{"formula": "MgGa2PbN4 (magnesium gallium lead nitride)", "sg": "I-42m, tetragonal", "xc": "LDA", "mean electron mass [electron masses]": 0.09}
{"formula": "F2 I1 Nb1 O4", "sg": "P1, triclinic", "xc": "rVV10", "remark": "doubtful", "mean electron mass [electron masses]": 1.05}
{"formula": "Cu2 S2 Si1 Te1", "sg": "Imm2, orthorhombic", "xc": "TASK", "mean electron mass [electron masses]": 0.30}
{"formula": "ScY2LuO6 (scandium yttrium lutetium oxide)", "sg": "P3m1, trigonal", "xc": "SCAN+rVV10", "mean electron mass [electron masses]": 1.18}
{"formula": "KRb2TlCl6", "sg": "R-3", "xc": "HSE06", "mean electron mass [electron masses]": 0.83}
{"formula": "Cd2 Hg1 S2 Se1", "sg": "I-4m2, tetragonal", "xc": "PBEsol", "remark": "doubtful: the gap is so narrow that the bands may be inverted", "mean electron mass [electron masses]": 0.03}
{"formula": "Li1 Na2 Rh3 Sn3 Zr3", "sg": "Imm2, orthorhombic", "xc": "HISS", "remark": "doubtful", "mean electron mass [electron masses]": 1.43}
{"formula": "KCoSe2 (potassium cobalt selenide)", "sg": "R3m, rhombohedral", "xc": "PBEsol", "mean electron mass [electron masses]": 0.36}
{"formula": "ScAlWO6 (scandium aluminum tungsten oxide)", "sg": "P-31c, trigonal", "xc": "PBEsol", "mean electron mass [electron masses]": 1.99}
{"formula": "CuPF6", "sg": "Fm-3m", "xc": "r2SCAN", "mean electron mass [electron masses]": 0.56}
{"formula": "Al2 Cd2 Se3 Te2", "sg": "P-3m1, trigonal", "xc": "vdW-DF3-opt2", "mean electron mass [electron masses]": 0.31}
{"formula": "Ir4Sb3AsSe4", "sg": "R3", "xc": "SCAN", "mean electron mass [electron masses]": 0.33}
{"formula": "Hf1 S3 Se1 Zr1", "sg": "Cm, monoclinic", "xc": "r2SCAN+D3(BJ)", "remark": "doubtful", "mean electron mass [electron masses]": 0.64}
{"formula": "Cd4 Hg1 S1 Te4", "sg": "R3m, rhombohedral", "xc": "r2SCAN", "mean electron mass [electron masses]": 0.06}
{"formula": "Al2 As1 Sb1", "sg": "P-4m2, tetragonal", "xc": "GAM", "mean electron mass [electron masses]": 0.09}
{"formula": "Be1 Ge1 Hg1 S4", "sg": "I-4, tetragonal", "xc": "mBJ", "mean electron mass [electron masses]": 0.26}